First-principles data

DD-r2SCANH predicts that a neutral Sb-on-In antisite in InAl3As2Sb2 (R3m) (32-atom cell) (remark: doubtful: the step to a band edge, which was taken from another method's bands, may not hold here) has a calculated widest gap near the Fermi level of 0.298 eV and a calculated gap between filled and empty levels of 0.298 eV.